Computed values

| Formula | Symmetry | Case | Theory | Result |
|---|---|---|---|---|
| cobalt nickel arsenide (CoNiAs) | P-62m | neutral cobalt vacancy, periodic cell with 27 atoms | HISS | near-Fermi-level density of states (DOS, window half-width ≈ 0.4 eV) 0.251 states/eV per atom |
| scandium copper oxide (ScCu6O8) | Fm-3m | neutral scandium vacancy, periodic cell with 60 atoms | EV93 | near-Fermi-level density of states (DOS, window half-width ≈ 0.4 eV) 0.503 states/eV per atom |
| zirconium titanium niobium nitride (ZrTi4NbN6) | P2/m | - | r²SCAN | near-Fermi-level density of states (DOS, window half-width ≈ 0.4 eV) 0.447 states/eV per atom |
| TiNbCN | P-6m2 | - | BLYP | near-Fermi-level density of states (DOS, window half-width ≈ 0.4 eV) 0.498 states/eV per atom |
| Ir2ZnGa intermetallic | Fm-3m | neutral iridium-on-zinc antisite defect, periodic cell with 32 atoms | r²SCAN+SOC | near-Fermi-level density of states (DOS, window half-width ≈ 0.4 eV) 0.308 states/eV per atom |
| LaYCu2 | Fm-3m | Au substituting for Cu, 1 in 16 | AM05 | near-Fermi-level density of states (DOS, window half-width ≈ 0.4 eV) 0.905 states/eV per atom |
| HfTi2In | P4/mmm | neutral O interstitial, 32-atom cell | r²SCAN | near-Fermi-level density of states (DOS, window half-width ≈ 0.4 eV) 1.054 states/eV per atom |
| ordered Zr3In0.5Al0.5 | Pm-3 | hafnium substitutional on zirconium, 1 out of 24 | HSE | near-Fermi-level density of states (DOS, window half-width ≈ 0.4 eV) 0.860 states/eV per atom |
| copper chromium telluride (CuCr2Te4) | I41/amd | bismuth substitutional on copper, 1 out of 4 | DFT-LDA | near-Fermi-level density of states (DOS, window half-width ≈ 0.4 eV) 0.369 states/eV per atom; spin polarisation near the Fermi level 50.19 %; total spin magnetic moment of the cell 22.45 Bohr magnetons; maximum spin magnetic moment on a single atom 3.244 Bohr magnetons |
| ZrRhNiIn intermetallic | F-43m | - | HISS | near-Fermi-level density of states (DOS, window half-width ≈ 0.4 eV) 0.559 states/eV per atom |
| Ta6Mo5Co intermetallic | Immm | neutral carbon in an interstitial position, periodic cell with 24 atoms | GGA-PBEsol | near-Fermi-level density of states (DOS, window half-width ≈ 0.4 eV) 0.619 states/eV per atom |
| strontium molybdenum oxide (Sr4MoO6) | R-3c | potassium substitutional on strontium (6-fold site), 1 out of 16 | r²SCAN | near-Fermi-level density of states (DOS, window half-width ≈ 0.4 eV) 0.241 states/eV per atom; spin polarisation near the Fermi level 96.79 %; total spin magnetic moment of the cell 7 Bohr magnetons; maximum spin magnetic moment on a single atom 1.426 Bohr magnetons |